Simulation summary

MoNi4Pt3 (space group I4/mmm) / r²SCAN / abs(CQ) for Ni 4.21 MHz / maximum nickel nuclear quadrupole resonance (NQR) frequency 2.17 MHz
trigonal Br6 Ca1 Cd1 Cs2 (space group P-3m1, #164) / r2SCAN+rVV10 / abs(CQ) for Ca 0.400 MHz / maximum calcium nuclear quadrupole resonance (NQR) frequency 0.086 MHz / Vzz(Cd) -0.52 ×10²¹ V/m² / electric field gradient asymmetry η at the cadmium nucleus 0.00 / Vzz(Br) 12.2 ×10²¹ V/m² / electric field gradient asymmetry η at the bromine nucleus 0.55
orthorhombic Cs1 Li1 Se3 Th1 (space group Cmcm, #63) / r2SCAN+rVV10 / abs(CQ) for Li 0.049 MHz / maximum lithium nuclear quadrupole resonance (NQR) frequency 0.028 MHz / Vzz(Th) -13.0 ×10²¹ V/m² / electric field gradient asymmetry η at the thorium nucleus 0.91 / abs(CQ) for Th 975 MHz / maximum thorium nuclear quadrupole resonance (NQR) frequency 262 MHz
VWN (space group P4/nmm) / r²SCAN / abs(CQ) for N 0.083 MHz / maximum nitrogen nuclear quadrupole resonance (NQR) frequency 0.062 MHz